{"formula": "In₂SnI₆", "sg": "R3", "xc": "HSE06+D3", "volume [Å³/atom]": 46.1}